Calculated properties

AlTaCl8 (P2) | r²SCAN+rVV10 (remark: doubtful) | electron effective mass m*: 4.28 m0
Mg6ZnO7 (R-3m), -2.25% biaxial strain in the (10-10) plane, other dimensions held | DFT (PBEsol) | electron effective mass m*: 0.46 m0
ordered W0.5Mo0.5S0.5Se1.5 (P3m1), +1.5% shear strain between [1-100] and [11-20] | rev-vdW-DF2 (remark: doubtful) | electron effective mass m*: 0.54 m0
ordered CaHf0.5Zr0.5O3 (P4/mmm) | DFT (PBEsol) | electron effective mass m*: 0.50 m0
ordered W0.5Mo0.5Te2 (P-3m1), +1.6% biaxial strain in the (0001) plane | DFT (PBEsol) (remark: doubtful) | electron effective mass m*: 0.78 m0
In3Ga4AlSb8 (Pm) | r²SCAN+rVV10 (remark: doubtful: the gap is so narrow that the bands may be inverted) | electron effective mass m*: 0.03 m0
TlAu3S2 (C2/m) | DFT (PBE) | electron effective mass m*: 0.26 m0
Sn3Si5 (P-43m) | DFT (PBEsol) | electron effective mass m*: 0.17 m0
ordered W0.75Mo0.25SSe (Pm), -1.5% uniaxial strain along [010] | GFN1-xTB (tight binding) | electron effective mass m*: 0.80 m0
Ge2ZrTiO6 (Pmm2) | DFT-LDA | electron effective mass m*: 0.44 m0
MoSeS (C2/m), +1% biaxial strain in the (100) plane | PBE+D3(BJ) (remark: doubtful) | electron effective mass m*: 0.64 m0
Li2PNO2 (Cmc21) | revPBE+D3(BJ) | electron effective mass m*: 0.57 m0
cubic perovskite BaTiO3 | DFT (PBEsol) | electron effective mass m*: 0.57 m0; vs experimental value: BaTiO3 (phase not stated): electron mass = 10 m_e (smallest effective mass, slightly oxygen-deficient)
ordered W0.5Mo0.5S1.75Se0.25 (Pm) | PBE+D3(BJ) (remark: doubtful: the k-points may have missed a band edge, or a crossing of bands) | electron effective mass m*: 0.61 m0
ordered MoSe0.25Te1.75 (Pm), -0.8% biaxial strain in the (001) plane | SCAN (remark: doubtful) | electron effective mass m*: 0.48 m0
mullite-type Bi2Al4O9, -1% uniaxial strain along [010] | DFT (PBE) | electron effective mass m*: 0.59 m0